r²SCAN predicts that a Ga atom (bonded to 5 O; 3.81 Å from the defect) at interstitial H (charge +1; as a hydroxyl; nearest metals Zn at 2.5 Å, Zn at 2.5 Å, In at 2.6 Å, In at 2.8 Å and In at 3.1 Å) in InGaZnO4 with an amorphous structure (remark: not checked against measurements; a learned potential made the glass; includes a lasting rearrangement of the glass; without the cell's charged background, about 0.2 eV higher per unit of positive charge; with the core hole its sign may differ) has an initial-state Ga 1s core-level binding energy shift relative to the Ga average in the defect-free film of 0.29 eV and an initial-state gallium 1s core-electron binding energy minus that of the same atom without the defect of 0.19 eV.